Calculations on a sheet of TaMoReS6 with PBEsol yield a valence band maximum below the vacuum level of 5.59 eV.
With PBEsol, we obtain for monoclinic Sr4FeCo3N8 (space group Cm, No. 8) an electronic density of states near the Fermi level (within about 0.4 eV) of 0.611 states/eV per atom and an energy of mixing ΔE_mix (reference states: SrFeN2 and SrCoN2, both in space group Cmce) of -6.150 meV/atom.
Calculations on a (001)-oriented surface of tetragonal MgCu4P2 (space group P4_2/mnm, No. 136) (thickness t = 3.7 Å) with PBEsol yield an electronic density of states near the Fermi level (within about 0.2 eV) of 0.179 states/eV per atom.
With HSE06, we obtain for a (0001) film of TaAlSi (~11 Å thick, outermost Al replaced by Ga) an electronic density of states near the Fermi level (within about 0.2 eV) of 0.274 states/eV per atom.
With MACE-MPA-0 (machine-learned potential), we obtain for orthorhombic BaPdZn2 (space group Cmcm, No. 63) an atomic volume of 24.3 Å^3/atom.
With r2SCAN, we obtain for tetragonal ordered Mg0.25Cd0.75Te (space group I-42m, No. 121) a lattice constant a of 6.559 Å and a unit-cell parameter c of 12.98 Å.
Calculations on a (10-10) film of Sc3Pt2Ga3 (slab thickness of about 12 Å, indexed in the ordered cell, Pt atoms nearest the surface replaced with Pd) with r2SCAN yield a WF of 3.56 eV.
Calculations on Co5Pd (space group P-3m1) with BEEF-vdW yield an electronic density of states near the Fermi level (within about 0.4 eV) of 1.017 states/eV per atom, a spin polarisation in the vicinity of the Fermi level of -65.54 % and a maximum atom-resolved spin moment of 1.811 μ_B.
Calculations on a neutral Mg vacancy in CsLiMgS2 (space group C2/m) (30-atom cell, from the pure elements) with r2SCAN yield a formation energy of 6.07 eV.
With r2SCAN, we obtain for Hf4NiGe4 (space group C2/m) a ΔH_f of -0.69 eV/atom.
With r2SCAN, we obtain for a neutral Pd vacancy (next to 4 Ag and 8 Pd) in tetragonal Pd6AuAg (space group P4/mmm, No. 123) (relative to the pure elements, supercell of 32 atoms) a formation energy of 1.21 eV.
With PBEsol, we obtain for a W dopant on a Ta site (site 4 of 4) in trigonal Ta4Cr2C3 (space group P3m1, No. 156) (1/16 substitution) an electronic density of states near the Fermi level (within about 0.4 eV) of 0.439 states/eV per atom.
Calculations on a (001)-oriented surface of orthorhombic AuAg3 (space group Cmcm, No. 63) (thickness t = 4.7 Å) with TM (remark: doubtful: it includes the strain energy of another functional's geometry) yield an E_surf of 1.18 J m⁻².
With PBEsol, we obtain for cubic MgAgSn (space group F-43m, No. 216) a B_0 of 64 GPa.
With r2SCAN, we obtain for a (11-20)-oriented surface of rhombohedral Ba2CuZn (space group R3m, No. 160) (thickness t = 8.9 Å) an E_surf of 0.51 J m⁻².
With mBEEF, we obtain for a neutral Sn-on-Br antisite in La5Sn3Br (space group P63/mcm) (36-atom cell) an electronic density of states near the Fermi level (within about 0.4 eV) of 0.810 states/eV per atom.
With LAK, we obtain for orthorhombic Al3In3P2As3Sb (space group Pmm2, No. 25) a hole effective mass (harmonic mean over directions) of 0.316 mₑ.
With SevenNet-0 (machine-learned potential), we obtain for monoclinic LaYTaNbO8 (space group C2, No. 5) a ΔH_f of -3.20 eV/atom.
With r2SCAN+rVV10, we obtain for a neutral Ga-on-P antisite (site 3 of 3) in rhombohedral Ga8NP7 (space group R3, No. 146) (relative to the pure elements, supercell of 32 atoms) a formation energy of 1.37 eV.
With HSE06+D3, we obtain for a sheet of InAlCl6 (space group C2) (3 layers) a calculated band-gap energy of 5.37 eV.
With LDA, we obtain for a (10-10)-oriented surface of trigonal SrMgAu2Ga2 (space group P-3m1, No. 164) (thickness t = 7.7 Å) (remark: doubtful: it includes the strain energy of another functional's geometry) an E_surf of 1.22 J m⁻².
With PBEsol, we obtain for rhombohedral CoPdPt2Se6 (space group R-3, No. 148) an elastic constant C33 of 64.75 GPa, an elastic constant C44 of 17.98 GPa, a highest zone-center phonon frequency of the computed cell of 241.9 cm⁻¹, an energy of mixing ΔE_mix (reference states: CoPd3Se6 and CoPt3Se6, both in space group R-3) of -42.58 meV/atom, an isotropic Poisson ratio (VRH) of 0.333 and a longitudinal acoustic velocity (polycrystalline average) of 3.404 km/s.
With BEEF-vdW, we obtain for a neutral B interstitial in YFeIn5 (space group P4/mmm) (28-atom cell) an electronic density of states near the Fermi level (within about 0.4 eV) of 0.482 states/eV per atom, a spin polarisation in the vicinity of the Fermi level of -3.18 %, a net magnetic moment of the simulation cell (spin only) of 0.139 μ_B and a maximum atom-resolved spin moment of 1.961 μ_B.
With r2SCAN, we obtain for a (100)-oriented surface of tetragonal Hf4Rh3Zn (space group I4/mmm, No. 139) (thickness t = 11.6 Å) a calculated band-gap energy of 0.00 eV.